Within r²SCAN, GaSb(110) with a Ti overlayer is found to have an interface energy of -0.280 J/m^2.
GaAs(001) with a Ru overlayer was studied in r²SCAN, where its interface energy equals 1.46 J/m^2.
Within r²SCAN, Si(111) with a CoSi overlayer is found to have an interface energy of 1.52 J/m^2.
Within r²SCAN, InGaP2(001) with a Ca overlayer is found to have an interface energy of -3.22 J/m^2.
Within r²SCAN, InGaP2(001) with a PdIn overlayer is found to have an interface energy of 0.757 J/m^2.
InP(001) with a Cd overlayer was studied in r²SCAN, where its interface energy equals 0.434 J/m^2.
Within r²SCAN, Gd3Si5 on Si(111) is found to have an interface energy of 0.281 J/m^2.
Within r²SCAN, AlGaAs2(001) with a Sr overlayer is found to have an interface energy of -2.26 J/m^2.
InAlAs2(001) with a TaC overlayer was studied in r²SCAN, where its interface energy equals 1.32 J/m^2.
Ge(110) with a Mo5Si3 overlayer was studied in r²SCAN, where its interface energy equals 1.43 J/m^2.
Within r²SCAN, InAlAs2(001) with a Pt overlayer is found to have an interface energy of -1.51 J/m^2.
InAlAs2(110) with an In overlayer was studied in r²SCAN, where its interface energy equals 0.354 J/m^2.
CdSe(10-10) with a Ti overlayer was studied in r²SCAN, where its interface energy equals -0.679 J/m^2.
Tb on CdS(000-1) was studied in r²SCAN, where its interface energy equals -4.21 J/m^2.
ZrGe2 on InAlP2(001) was studied in r²SCAN, where its interface energy equals -0.0686 J/m^2.
Within r²SCAN, Sb on CdSe(0001) is found to have an interface energy of 0.378 J/m^2.
Ge(111) with a Hf3Ge2 overlayer was studied in r²SCAN, where its interface energy equals 0.985 J/m^2.
BAs(001) with a Pd overlayer was studied in r²SCAN, where its interface energy equals -0.374 J/m^2.
Within r²SCAN, CdTe(110) with a HfB2 overlayer is found to have an interface energy of 1.86 J/m^2.
Si(001) with a Sc5Si3 overlayer was studied in r²SCAN, where its interface energy equals 0.861 J/m^2.
Within r²SCAN, AlAs(110) with a Ti overlayer is found to have an interface energy of -0.193 J/m^2.
Within r²SCAN, Be on InAlP2(110) is found to have an interface energy of 1.57 J/m^2.
Pt2Ge on GaAs(110) was studied in r²SCAN, where its interface energy equals 0.553 J/m^2.
Within r²SCAN, InGaAs2(110) with a Rh overlayer is found to have an interface energy of -0.137 J/m^2.